Calculated properties

An O atom (neighbours Ga at 1.88 Å (which has 5 O), Ga at 1.98 Å (6 O), In at 2.18 Å (5 O), In at 2.50 Å (4 O); 2.75 Å from the defect) at an O vacancy (charge 0; the missing O was bonded to 4 In; nearest metals In at 1.6 Å, In at 2.2 Å, In at 2.2 Å, In at 2.6 Å and In at 3.6 Å) in non-crystalline In-Ga oxide of metal composition In:Ga = 2:1 was studied in r2SCAN with half a core hole (remark: such values missed their lab check; a learned potential made the glass), where its change in oxygen K-edge X-ray absorption onset energy from that of the same atom without the defect equals -0.86 eV and its shift of the intensity-weighted mean energy of the O K-edge absorption vs. the same atom with the defect absent equals -0.49 eV.

An O atom (of a hydroxyl; neighbours Zn at 2.13 Å (which has 5 O), In at 2.17 Å (6 O), In at 2.27 Å (6 O); H at 0.978 Å; 0.98 Å from the defect) at interstitial H (charge +1; as a hydroxyl; nearest metals Zn at 2.4 Å, In at 2.5 Å, Zn at 2.5 Å, In at 2.9 Å and Zn at 3.1 Å) in non-crystalline In-Zn oxide of metal composition In:Zn = 2:1 was studied in r2SCAN with a full core hole (remark: such values missed their lab check; a learned potential made the glass), where its change in oxygen K-edge X-ray absorption onset energy from that of the same atom without the defect equals 1.98 eV and its shift of the intensity-weighted mean energy of the O K-edge absorption vs. the same atom with the defect absent equals 0.85 eV.